{"compound": "alpha-cristobalite SiO2", "space_group": "P41212", "system": "V_O⁰, 24-atom simulation cell", "method": "LAK", "absorption edge at α = 10 μm⁻¹ [eV]": 6.776, "R at 589 nm [%]": 4.097, "refractive index n (λ = 589 nm)": 1.508, "absorption index k at 589 nm": 0.000, "refractive index n (λ = 193 nm)": 1.743, "absorption index k at 193 nm": 0.114}
{"compound": "CaP2N4", "space_group": "Cc", "system": "Sb substituting for P (site 2 of 2), 1 in 8", "method": "r²SCAN+D3(BJ)", "ΔE_sub [eV]": 4.22}
{"compound": "BaMg2AgGe", "space_group": "I4mm", "system": "neutral Ge vacancy, 25-atom cell", "method": "r2SCAN", "N(E) within ~0.4 eV of EF [states/eV per atom]": 0.446}
{"compound": "Zr4Ta2C5", "space_group": "C2/m", "system": "(010) slab, d_slab = 9.7 Å", "method": "r2SCAN", "workfunction [eV]": 3.16}
{"compound": "Au4Ag5In", "space_group": "C2/m", "system": "(100) slab, d_slab = 21.7 Å", "method": "r2SCAN", "remark": "doubtful", "N(E) within ~0.2 eV of EF [states/eV per atom]": 0.243}
{"compound": "BaTiO3", "space_group": "C2221", "experiment": "BaTiO3 (perovskite, P4mm): band gap 3.3 eV (approximate)", "method": "AM05", "theoretical largest spacing between adjacent energy levels near the Fermi level [eV]": 2.070, "theoretical energy gap between occupied and unoccupied states [eV]": 2.070}
{"compound": "AgCuInGaSe4", "space_group": "I-4", "system": "Cd_Cu, site fraction 1/4", "method": "SG4", "theoretical energy gap between occupied and unoccupied states [eV]": 0.000}
{"compound": "Pd2Al", "system": "(001) thin film, ca. 15 Å thick, outermost palladium exchanged for silver", "method": "vdW-DF3-opt1", "remark": "doubtful", "N(E) within ~0.2 eV of EF [states/eV per atom]": 0.364}
{"compound": "Nb4Mo3Cr", "space_group": "P4/mmm", "system": "(110) slab, d_slab = 11.2 Å", "method": "rev-vdW-DF2", "workfunction [eV]": 4.71}
{"compound": "MgSnSi2O6", "system": "V_O⁰ (next to 1 Mg and 2 Si) in a sheet, 30-atom simulation cell", "method": "SCAN+rVV10", "remark": "doubtful", "E_vac − E_VBM [eV]": 3.33}
{"compound": "Mg7Sb", "space_group": "P-6m2", "system": "Ag_Mg (site 2 of 3), site fraction 1/42", "method": "r2SCAN", "remark": "doubtful", "ΔE_sub [eV]": -0.21}
{"compound": "CaZnSn", "space_group": "P63mc", "system": "(10-10) surface, 8.0 Å film", "method": "PBEsol", "workfunction [eV]": 4.20}
{"compound": "AgCl", "space_group": "P42/mnm", "system": "(100) slab, d_slab = 7.1 Å", "method": "PBEsol", "mean nearest-neighbour distance [Å]": 2.472, "vertical distance between the film's topmost and bottommost nuclei [Å]": 4.379, "min. internuclear distance [Å]": 2.447}
{"compound": "BaCrS2", "space_group": "P4/nmm", "system": "(100) slab, d_slab = 11.4 Å", "method": "r²SCAN+rVV10", "net magnetic moment μ [μB per atom]": 1.00}
{"compound": "HfRhNiSn", "space_group": "F-43m", "method": "LDA", "N(E) within ~0.2 eV of EF [states/eV per atom]": 0.684, "mean Fermi speed [10⁵ m/s]": 3.323}
{"compound": "LaYRuCu", "space_group": "F-43m", "system": "(110) slab, d_slab = 4.9 Å", "method": "r2SCAN", "workfunction [eV]": 2.68}
{"compound": "Pt8Pd", "space_group": "I4/mmm", "method": "r2SCAN", "lattice constant a [Å]": 8.345, "c [Å]": 3.937, "density ρ [g/cm^3]": 20.19, "mean nearest-neighbour distance [Å]": 2.776, "min. internuclear distance [Å]": 2.776}
{"compound": "Sr2Pt4AlSi3", "space_group": "P-4m2", "system": "Al_Sr⁰, 30-atom host supercell, chemical potentials taken from the elemental phases", "method": "PBEsol", "formation enthalpy [eV]": 2.88}
{"compound": "ordered Sn1.5Si1.5N4", "space_group": "C2", "system": "V_N⁰ (site 3 of 4), 28-atom simulation cell", "method": "HSE06", "theoretical largest spacing between adjacent energy levels near the Fermi level [eV]": 1.205, "theoretical energy gap between occupied and unoccupied states [eV]": 0.953, "cell spin magnetic moment [μB]": 1, "max. atomic spin moment ms [μB]": 0.172}
{"compound": "Mg2SnSiAs4", "space_group": "I-4", "method": "PBEsol", "mh* (harmonic average over directions) [m_0]": 0.238, "G_Hill [GPa]": 24.11, "isotropic Young's modulus in the Voigt–Reuss–Hill (VRH) scheme [GPa]": 63.29, "single-crystal elastic constant C11 [GPa]": 82.00, "single-crystal elastic constant C12 [GPa]": 43.36}
{"compound": "Sr2TiCrO6", "space_group": "Fm-3m", "system": "neutral O vacancy, 40-atom cell", "method": "HSE06", "cell spin magnetic moment [μB]": 10}
{"compound": "Mg6PtAg2", "space_group": "P-3m1", "system": "(10-11) slab, d_slab = 3.7 Å", "method": "HSE06", "remark": "doubtful", "workfunction [eV]": 3.24}
{"compound": "Sc4Rh7Ge6", "space_group": "Im-3m", "method": "HSE06", "N(E) within ~0.4 eV of EF [states/eV per atom]": 0.330}
{"compound": "BaMnF6", "space_group": "R-3m", "method": "LDA", "net magnetic moment μ [μB per atom]": 0.38}
{"compound": "NbMoS3Se", "space_group": "Cm", "method": "rVV10", "cell volume per atom [A^3/atom]": 19.9}
{"compound": "Pt5Al", "space_group": "Cmmm", "method": "r2SCAN", "cell volume per atom [A^3/atom]": 14.9}
{"compound": "Zr2Zn3", "space_group": "P4/mbm", "system": "V_Zr⁰, 30-atom host supercell, Zr-rich regime", "method": "WC", "remark": "doubtful: it includes the strain energy of another functional's geometry", "formation enthalpy [eV]": 3.88}
{"compound": "BaIn2Te4", "space_group": "P4/nbm", "method": "HSE06", "theoretical smallest valence-to-conduction band gap at the same k-point [eV]": 1.630}
{"compound": "Nb12Al5SiC6", "space_group": "P-62m", "method": "r²SCAN+rVV10", "remark": "doubtful: it includes the strain energy of another functional's geometry", "E_mix (ref. Nb2AlC and Nb2SiC, both P63/mmc) [meV atom⁻¹]": 7.505}
{"compound": "LuB12", "space_group": "Fm-3m", "method": "r²SCAN+rVV10", "N(E) within ~0.4 eV of EF [states/eV per atom]": 0.071}
{"compound": "WCo3Ni4", "space_group": "I4/mmm", "system": "H_i⁰, 32-atom host supercell, chemical potentials taken from the elemental phases", "method": "r2SCAN", "formation enthalpy [eV]": 0.25}
{"compound": "UPS", "space_group": "P4/nmm", "system": "(100) slab, d_slab = 3.7 Å", "method": "PBEsol+D4", "workfunction [eV]": 4.40}